DFT results

compound  symmetry  theory  result
AgNaCl2  P4/mmm  GGA-PBE  directionally averaged hole effective mass (harmonic mean) 0.737 m0; Voigt–Reuss–Hill shear modulus 11.28 GPa; Hill Young's modulus EH 30.37 GPa; c11 46.88 GPa; c12 27.61 GPa
InAlN2  Cm  GGA-PBEsol  directionally averaged hole effective mass (harmonic mean) 0.470 m0